First-principles data

With r2SCAN+rVV10, we obtain for MgTe (P-3m1) a formation energy of -0.96 eV/atom. Experiment gives MgTe (wurtzite, P63mc) a formation enthalpy of -209.3 kJ/mol (298 K). With r2SCAN+rVV10, we obtain for YScTe<sub>3</sub> (Fdd2) a formation energy of -1.56 eV/atom. With r2SCANh, we obtain for Li3Ag2Al5S10 (I-4) a formation energy of -1.28 eV/atom. With r²SCAN, we obtain for Ca<sub>2</sub>MgO<sub>3</sub> (P-3m1) a formation energy of -3.06 eV/atom. With r2SCAN+U, we obtain for K<sub>2</sub>Fe<sub>2</sub>VO<sub>5</sub>(PO<sub>4</sub>) (C2/m) a formation energy of -2.21 eV/atom. Calculations on Y2TiO5(O2) (P21/m) with r2SCAN+rVV10 yield a formation energy of -2.94 eV/atom. With r²SCAN, we obtain for MnFeHfN<sub>3</sub> (C2/m) a formation energy of -0.85 eV/atom. Calculations on Ca<sub>3</sub>Pm<sub>3</sub>Tl<sub>2</sub>ON (R3m) with r2SCAN+rVV10 yield a formation energy of -1.29 eV/atom. With r²SCAN, we obtain for Mn2Pd2B (Cmmm) a formation energy of -0.16 eV/atom. Calculations on gallium (Cmcm) (ISPIN = 1) with r²SCAN yield a formation energy of 0.08 eV/atom. With r²SCAN, we obtain for HfMoRu (P4mm) a formation energy of -0.42 eV/atom. With r²SCAN, we obtain for CuPd<sub>2</sub>F<sub>6</sub> (P2<sub>1</sub>/c) a formation energy of -1.54 eV/atom.